Calculated properties

We ran r²SCAN on an O atom (bonded to 2 In and 2 Zn; 3.91 Å from the defect) at an O vacancy with one H 3.9 Å away (charge -1; as H on metal; the missing O was bonded to 1 In and 3 Zn; the metals nearest to the vacant site are Zn at 1.5 Å, Zn at 1.7 Å, Zn at 1.8 Å, Zn at 2.6 Å and Zn at 2.9 Å) in amorphous InZnO_x (In/Zn = 1/3) (remark: not checked against measurements; a learned potential made the glass; metals trap two of the electrons, and in HSE06 such forms are almost never as stable as charge +1; without the cell's charged background, about 0.2 eV higher per unit of positive charge; with the core hole its sign may differ) and found that its initial-state O 1s core-level binding energy shift relative to the O average in the defect-free film is -0.39 eV and its initial-state contribution to the O 1s binding energy shift, referenced to the same atom with no defect present is -0.32 eV.
When S_1 on clean NiAl(110) is calculated with rev-vdW-DF2 (remark: the same calculation in r2SCAN+rVV10 missed its lab check on barriers), the ΔE_hop, easy direction is 0.538 eV.
When the reaction SiH2Cl* + H* → SiH2* + HCl(g) (elimination from an adsorbed fragment; the group's Cl leaves with the other site's H) at two bonded surface atoms (Si-SiH2Cl and C-H) on otherwise H-terminated 4H-SiC(11-20) (computational cell spanning 1.07 nm^2) is calculated with r²SCAN+rVV10 (remark: the reference surface relaxed to a lower form), the zero-point-energy contribution to the activation barrier is -0.19 eV and the ZPE correction to the reaction energy, to the separated products is -0.15 eV.
When CH3OH* → CH2OH* + H* on Ru(10-15) with 2.2 trimethylenemethane units per nm² preadsorbed (1.35 nm² cell, tmm: trimethylenemethane) is calculated with harmonic transition-state theory on rev-vdW-DF2 (remark: this method missed its lab check on clean surfaces' barriers; the layer rearranges into a lower form than its reference; the layer has a lower arrangement that the search missed; the barrier may be far too high, as the path may not begin at the reactant's lowest pose; counts from the reactant's rearranged layer; the top may be too high, as its layer is in a higher form than the reactant's; the search may have missed a lower arrangement of the layer), the log10 of the forward rate coefficient in s⁻¹ at 200 °C is 6.4, the log10 of the forward rate coefficient in s⁻¹ at 300 °C is 7.3, the log10 of the forward rate coefficient in s⁻¹ at 400 °C is 8.0 and the log₁₀(k_−1/s⁻¹), reverse step, per site with θ = 1 for each reacting adsorbate, T = 300 °C is 3.9.